Sc<sub>2</sub>IO<sub>6</sub> (P4<sub>2</sub>/mnm, no. 136); DFT-r2SCAN; states at the Fermi level per eV per atom of its element (Sc 3d): 0.20; states at the Fermi level per eV per atom of its element (I 5p): 0.017; states at the Fermi level per eV per atom of its element (O 2p): 0.28
RbEuHgSe<sub>3</sub> (Cmcm, no. 63); r²SCAN+rVV10; states at the Fermi level per eV per atom of its element (Eu 5d): 0.039; states at the Fermi level per eV per atom of its element (Eu 4f): 1.77; states at the Fermi level per eV per atom of its element (Hg 5d): 0.031; states at the Fermi level per eV per atom of its element (Se 4p): 0.35